PBEsol gives a neutral V_Si center (site 1 of 10) in SnSi5 (P1) (36-atom simulation cell) a calculated electronic gap between occupied and empty levels of 0.000 eV.
DD-r2SCANH gives a neutral V_O center (6-fold site) in BiAlSr2O6 (I4/m) (30-atom simulation cell) a calculated electronic gap between occupied and empty levels of 1.645 eV.
r2SCAN gives a neutral C_Si center (site 3 of 3) in ZrSi2C3 (Pmm2) (24-atom simulation cell) a calculated electronic gap between occupied and empty levels of 0.000 eV.
DSH predicts that a neutral V_O center (site 8 of 8) in USrSe2O8 (P-1) (24-atom simulation cell) has a calculated electronic gap between occupied and empty levels of 3.608 eV.
r2SCAN predicts that In4NP3 (P3m1) has a calculated electronic gap between occupied and empty levels of 0.000 eV.
DD-RSH-CAM predicts that Te substituting for Br in Cs2LiIrBr6 (P-3m1) (1 in 18) has a calculated electronic gap between occupied and empty levels of 2.618 eV, a total spin magnetic moment of the cell of 1 Bohr magnetons and a largest local magnetic moment (spin contribution) of 0.441 Bohr magnetons.
HSEsol predicts that a Bi_Rh center in RhMgF6 (R-3) (1/4 substitution) (remark: doubtful) has a calculated electronic gap between occupied and empty levels of 1.329 eV and a total spin magnetic moment of the cell of 2.001 Bohr magnetons.
r2SCAN predicts that a Ti_Bi center in InBiBa2Se5 (Cmc2_1) (16.7% Ti doping) has a calculated electronic gap between occupied and empty levels of 0.506 eV.
HISS gives V substituting for Ge in orthorhombic CuGeO3 (Pmma) (1 in 8) (remark: not the ground state) a calculated electronic gap between occupied and empty levels of 3.542 eV, a total spin magnetic moment of the cell of 9 Bohr magnetons and a largest local magnetic moment (spin contribution) of 0.802 Bohr magnetons.
HSE06 gives a Ge_P center in tavorite-type LiPVO4F (1/4 substitution) a calculated electronic gap between occupied and empty levels of 2.141 eV, a total spin magnetic moment of the cell of 7 Bohr magnetons and a largest local magnetic moment (spin contribution) of 1.648 Bohr magnetons.
HISS gives a neutral F_i center in CoLa2Ba2Te2O12 (R-3) (38-atom simulation cell) a calculated electronic gap between occupied and empty levels of 1.669 eV, a total spin magnetic moment of the cell of 7 Bohr magnetons and a largest local magnetic moment (spin contribution) of 3.204 Bohr magnetons.
r2SCAN predicts that a neutral V_N center (site 2 of 8) in In2Zn3Ge3N8 (Pm) (32-atom simulation cell) has a calculated electronic gap between occupied and empty levels of 0.000 eV.